DFT results

monoclinic ThSe2Cl2 (No. 12), O_Cl, substitution level 1/12; rVV10; cell spin magnetic moment: 1 μ_B; maximum atom-resolved spin moment: 0.085 μ_B
SrMgCdSbBi (Cm); DFT-PBEsol; mixing enthalpy with respect to P3m1 SrMg2SbBi and P3m1 SrCd2SbBi: -6.091 meV/atom
orthorhombic Au2NiLa (No. 63); r2SCAN+rVV10; N(E) within ~0.2 eV of EF: 0.497 states/eV per atom
Ga5NiIr6, (001) thin film, ~13 Å thick ({110} of the parent cubic lattice), outermost Ga replaced by Al; DFT-PBEsol; average nearest-neighbor distance: 2.539 Å; separation of the outermost nuclei along the surface normal: 10.93 Å; shortest interatomic distance between a substituted site and the remainder of the film: 2.609 Å
trigonal CoTeS (No. 156); DFT (LDA); N(E) within ~0.2 eV of EF: 0.565 states/eV per atom; Fermi velocity averaged over the Fermi surface: 4.637 10⁵ m/s
monoclinic Bi3Sc6Te2S (No. 12); DFT-PBEsol; theoretical band-gap energy: 0.00 eV
NiAs-type ScTe (P63/mmc), (11-20) surface, 18.2 Å film; r2SCAN+SOC; N(E) within ~0.2 eV of EF: 0.718 states/eV per atom
Fe5Co6Si (Immm), neutral Fe vacancy (site 2 of 3), 24-atom cell, from the pure elements; DFT-HSE06 (remark: doubtful: it includes the strain energy of another functional's geometry); formation energy: 3.76 eV
monoclinic ordered AgGa2AsSe1.5S0.5 (No. 5); DFT-PBEsol; mean nearest-neighbour (NN) distance of selenium for a coordination number of 4: 2.529 Å; mean nearest-neighbour (NN) distance of sulfur for a coordination number of 4: 2.405 Å
rhombohedral NiBa3O4 (No. 167), Cl_O (next to 6 Ba), substitution level 1/16; DFT-HSE06 (remark: doubtful: the run may have ended in a false, metastable or unconverged electronic or spin state); theoretical widest DOS gap near the Fermi level EF: 0.909 eV; theoretical HOMO-LUMO gap: 0.705 eV; maximum atom-resolved spin moment: 1.555 μ_B
orthorhombic MoV3 (No. 63); DFT-HSE06; N(E) within ~0.2 eV of EF: 1.008 states/eV per atom
La2NSeF (C2/m), (010) surface, 8.1 Å film; DFT-HSE06; theoretical band-gap energy: 2.63 eV
orthorhombic ordered Sc7Hf0.5Ti0.5 (No. 38), C_i[0], 32-atom supercell, referenced to the pure elements; DFT-PBEsol; formation energy: -1.21 eV
SnPtTe4 (P-1); OFR2; reflectivity at 589 nm: 56.73 %; refractive index at 589 nm: 3.661; k (589 nm): 3.481; refractive index at 193 nm: 1.161; k (193 nm): 1.842
thortveitite-type scandium pyrogermanate (No. 12), substitutional vanadium impurity at the Ge site, dopant: V, 25%; DFT-r2SCAN; cell spin magnetic moment: 1 μ_B; maximum atom-resolved spin moment: 0.792 μ_B
(101)-oriented tetragonal LaMg3Ca2 surface (No. 123), 11.1 Å thin film; DFT-PBEsol; specific surface energy: 0.79 J m-2